Simulation summary

When Al4As3Sb (I-42m) is calculated with MACE-MPA-0+D3(BJ) (machine-learned potential), the G_VRH is 32.25 GPa, the VRH Young's modulus is 85.28 GPa, the highest Gamma-point phonon wavenumber of the calculated cell is 352.9 1/cm, the relative energy E_rel (reference: P-4m2 ordering) is 1.368 meV atom⁻¹, the Hill-averaged Poisson ratio is 0.322 and the hardness (Vickers, empirical estimate) is 4.869 GPa.
When YSb2O4Cl (P4/mmm) is calculated with r²SCAN, the mass per unit volume is 5.756 g/cc, the mean distance to the closest neighbouring atom is 2.321 Å, the a-axis lattice constant is 3.769 Å, the c is 8.773 Å and the mean Y-site bond distance (CN = 8) is 2.350 Å.
We ran MACE-MPA-0 (machine-learned potential) on In2Ru8Sc5Zr (P2/m) and found that its G_VRH is 65.34 GPa, its VRH Young's modulus is 170.2 GPa, its Hill-averaged Poisson ratio is 0.302, its longitudinal acoustic velocity (polycrystalline average) is 5.251 km/s, its transverse elastic wave velocity in the polycrystal is 2.796 km/s and its elastic-constant Debye temperature T_D is 363.0 K.
When HgNi6Mn (P-6m2) (at the lattice parameters of MnNi6Zn) is calculated with GGA-PBEsol, the computed band-gap energy is 0.00 eV.
When TiCsSe2 (C2/c) is calculated with B3LYP, the net spin moment is 0.25 Bohr magnetons per atom.
We ran optB88-vdW on GeBi2S2Te2 (Pmm2) and found that its E_form is -0.17 eV atom⁻¹.
We ran HSE on PbZrBaO5 (C2/c) (ε_biax = -1% in the (100) plane) and found that its computed band-gap energy is 2.87 eV.
When Ti10Mn8FeCo (I4/mmm) is calculated with MACE-MPA-0 (machine-learned potential), the lowest zone-centre optic mode frequency (negative when imaginary) is 66.01 1/cm.
We ran r2SCAN+rVV10 on SnSiC2 (R3m) and found that its E_form is 0.59 eV atom⁻¹.
We ran TASK on Al5CoRu5Nb (I-4m2) (under 9 GPa pressure) and found that its density of states within about 0.4 eV of the Fermi energy is 0.471 states/eV per atom.
When TiTaNbN3 (P3m1) (at 9 GPa) is calculated with PET-OMat-S (machine-learned potential), the atomic volume is 10.2 A^3/atom.
We ran DFT-LDA on beta-Nb2C (P-31m) (at 9 GPa) and found that its density of states within about 0.2 eV of the Fermi energy is 0.445 states/eV per atom.
We ran vdW-DF on AlCa2O4 (I4/mmm) (remark: doubtful: it includes the strain energy of another functional's geometry) and found that its E_form is -3.00 eV atom⁻¹.
When InAg2AsTe4 (I-4) is calculated with mTASK, the computed minimum direct band gap is 1.413 eV.
We ran MACE-MPA-0 (machine-learned potential) on Pb2CuO2ClBr (I4mm) and found that its C44 is 6.08 GPa, its Hill-averaged Poisson ratio is 0.262, its longitudinal acoustic velocity (polycrystalline average) is 2.562 km/s, its transverse elastic wave velocity in the polycrystal is 1.454 km/s and its elastic-constant Debye temperature T_D is 174.1 K.
When CH4N2Se (P21212) is calculated with PBEsol+D3(BJ), the computed minimum direct band gap is 3.196 eV.
We ran optPBE-vdW on NiCoHf2Si2Ge2 (Pm) (ordering with Pm symmetry, 50% of pairs unlike) (remark: doubtful: it includes the strain energy of another functional's geometry) and found that its total energy with respect to the Pm configuration with 75% unlike-atom pairs is 3.739 meV atom⁻¹.
When Fe9Hf2Sc (R-3m) (-1.5% axial strain in the [0001] direction) is calculated with GGA-PBEsol, the density of states within about 0.4 eV of the Fermi energy is 1.067 states/eV per atom, the spin polarization around the Fermi energy is -8.53 %, the highest spin moment of any atom is 1.766 μ_B, the strain energy is 2.346 meV atom⁻¹ and the σ (uniaxial, tension positive) is -3.610 GPa.
When Sn4ZnSe2Te3 (R3m) is calculated with PET-OMAD-S (machine-learned potential), the atomic volume is 27.2 A^3/atom.
We ran MS2 on NbCr2TiO8 (C222) and found that its net spin moment is 0.42 Bohr magnetons per atom.
We ran PET-OMat-S (machine-learned potential) on In2Al4N3As3 (P3m1) and found that its incompressibility is 83 GPa.
We ran GGA-PBEsol on GdPdAl (P-62m) and found that its net spin moment is 2.37 Bohr magnetons per atom.
When NbBaB4 (P6/mmm) (at the lattice parameters of CaNbB4) is calculated with PET-OMat-S (machine-learned potential), the G_VRH is 165.7 GPa, the VRH Young's modulus is 407.2 GPa, the C11 is 434.8 GPa, the C12 is 118.7 GPa, the C13 is 154.7 GPa and the C33 is 548.2 GPa.
When In2La6N (Fm-3m) is calculated with HSE (remark: doubtful: it includes the strain energy of another functional's geometry), the E_form is -0.65 eV atom⁻¹.